Calculated properties

The (10-12) surface of Dy5Tl3 in P63/mcm was studied in r2SCAN meta-GGA, where its surface energy equals 0.98 J/m².
a Hg$_2$Ge$_2$As$_3$P(20-1) slab in C2, no. 5 was studied in r2SCAN+rVV10, where its surface energy equals 0.64 J/m².
a CdZnSe$_2$(001) slab in P-4m2, no. 115 was studied in r2SCAN meta-GGA, where its surface energy equals 0.49 J/m².
Within r2SCAN+rVV10, a LiLaBi$_2$(103) slab in P4/nmm, no. 129 is found to have a surface energy of 0.84 J/m².
The (10-1) surface of Y3SnTe2 in C2/c was studied in r2SCAN+rVV10, where its surface energy equals 0.68 J/m².
a hexagonal WC(20-21) slab in P-6m2, no. 187 was studied in r2SCAN meta-GGA, where its surface energy equals 3.92 J/m². As measured, WC (P-6m2) has a mean surface energy of 2.8 J/m².
a B2 MgAg(110) slab in Pm-3m, no. 221 was studied in r2SCAN meta-GGA, where its surface energy equals 0.95 J/m².
Within r2SCAN+rVV10, an InAs$_2$Te(101) slab in P4/mmm, no. 123 (remark: perhaps lowered by a distortion) is found to have a surface energy of 0.20 J/m².
a Zr$_5$Ge$_3$C(0001) slab in P6$_3$/mcm, no. 193 was studied in r2SCAN meta-GGA, where its surface energy equals 1.92 J/m².
Within r2SCAN meta-GGA, a Zr$_5$Hg$_2$In(116) slab in I4/mmm, no. 139 is found to have a surface energy of 1.59 J/m².
a Bi$_{12}$CuIn$_3$O$_{28}$(30-1) slab in C2, no. 5 was studied in r2SCAN meta-GGA, where its surface energy equals 0.66 J/m².
A (213) slab of (XeF$_2$)(IF$_5$) in I4/m, no. 87 was studied in r2SCAN+rVV10, where its surface energy equals 0.18 J/m².
Within r2SCAN+rVV10, the (11-1) surface of AlSbI6 in C2/m is found to have a surface energy of 0.11 J/m².
a Li$_2$BaSrH$_6$(110) slab in Fm-3m, no. 225 was studied in r2SCAN meta-GGA, where its surface energy equals 0.62 J/m².
Within r2SCAN meta-GGA, a Lu$_{12}$Y$_{11}$NbO$_{26}$(O$_2$)$_{11}$(010) slab in P1, no. 1 is found to have a surface energy of 1.20 J/m².
Within r2SCAN meta-GGA, an Al$_2$SiS(102) slab in I-42d, no. 122 is found to have a surface energy of 0.89 J/m².